Calculated properties

At the r²SCAN level, ZrFeRu2C (P4/mmm, #123) shows a principal component of the electric field gradient at the zirconium site of -2.15 ×10²¹ V/m², an EFG asymmetry parameter η at the Zr site of 0.00, a Zr quadrupolar coupling constant C_Q (absolute value) of 9.15 MHz, a highest pure quadrupole resonance frequency of zirconium of 2.75 MHz, a principal component of the electric field gradient at the iron site of -0.50 ×10²¹ V/m² and an EFG asymmetry parameter η at the Fe site of 0.00.

According to r²SCAN+U, ZnCo2F6 (P-31m, #162) has a principal component of the electric field gradient at the zinc site of 0.70 ×10²¹ V/m², an EFG asymmetry parameter η at the Zn site of 0.00, a Zn quadrupolar coupling constant C_Q (absolute value) of 2.07 MHz, a highest pure quadrupole resonance frequency of zinc of 0.620 MHz, a principal component of the electric field gradient at the cobalt site of 9.78 ×10²¹ V/m² and an EFG asymmetry parameter η at the Co site of 0.00.

At the r²SCAN+rVV10 level, RbK(OH)Br (P21/m, #11) shows a mean Bader atomic volume of rubidium of 28.7 Å³, a mean Bader atomic volume of potassium of 21.0 Å³, a mean Bader atomic volume of oxygen of 20.7 Å³, a mean Bader atomic volume of hydrogen of 3.9 Å³ and a mean Bader atomic volume of bromine of 44.7 Å³.

According to r²SCAN+U, BiMoO4 (Pnc2, #30) has a conduction-band effective mass along a of 0.81 m_0, an electron effective mass m_e* along the c direction of 1.1 m_0 and an electron effective mass along the b axis of 35 m_0.

At the r²SCAN shifted to the HSE06 gap level, Na6O(AsO4)Cl (F-43m) shows a direct absorption onset at α = 10 μm⁻¹ of 6.12 eV, an α_dir(589 nm) of 0.00 per μm and an ideal PCE at 0.5 μm absorber thickness (direct transitions only) of 0.5 %.

At the r²SCAN + SOC level, C6PF15 (R-3, #148) shows a spin splitting ΔE_VB of 0.00 meV, a spin-splitting parameter α of the valence band of 0.00 eV Å, a spin-orbit-induced spin splitting in the conduction band of 0.00 meV and a spin-splitting parameter α of the conduction band of 0.00 eV Å.

According to r²SCAN+rVV10, BaCl4 (P-1) has a m_e* of 3.30 m_0.

According to r²SCAN shifted to the HSE06 gap, Na2AgInF6 (R3, #146) has a static refractive index n(0) of 1.46, an ion-clamped dielectric constant of 2.14, an index of refraction n for 589 nm light of 1.48, a static electronic birefringence of 0.001, an optical birefringence at 589 nm of 0.001 and an Abbe no. of 58.